Compound & Space group & Case & Theory & Theoretical energy gap [eV] \\
\hline
Br$_{6}$Cs$_{2}$Po & Fm$\bar{3}$m & start: HSE06 & GW (G₀W₀@HSE06) & 4.24 \\